First-principles data

Ta4Nb3 (P6/mmm) / PBEsol / elastic Debye temperature 249.2 K
Sr2Sc (#166) / HSE06 / elastic Debye temperature 140.8 K
PbSc2SnO6 (#146) / r2SCAN / elastic Debye temperature 439.3 K
RuIr (#123) / LDA / elastic Debye temperature 517.3 K
NbVN2 (P3m1) / PBEsol / elastic Debye temperature 383.4 K
InGa3AlAs5 (#44) / PET-OMat-S (machine-learned potential) / elastic Debye temperature 299.4 K
Na2Li2ZrO4 (#12) / PBEsol / elastic Debye temperature 526.8 K
BaTiN2 (#129) / GAM / elastic Debye temperature 385.0 K
Lu2SiS (#166) / PBEsol / elastic Debye temperature 275.2 K
Ga2Al5As5Sb2 (#160) / PBEsol / elastic Debye temperature 332.4 K
Rb2HOCl (#11) / SevenNet-0 (machine-learned potential) / elastic Debye temperature 162.9 K
Zr2TiRh (#123) / PBEsol / elastic Debye temperature 310.8 K
Rb4Se3S (#156) / LDA / elastic Debye temperature 160.2 K
Cs4H4TeS3 (Cm) / PBEsol / elastic Debye temperature 153.7 K
Mn3BiI3 (#6) / r2SCAN (remark: not the ground state; doubtful: it relaxed to a cell whose proportions differ from the given one's by over 8%) / elastic Debye temperature 110.6 K
Ti2WPd (#123) / HSE06 / elastic Debye temperature 322.4 K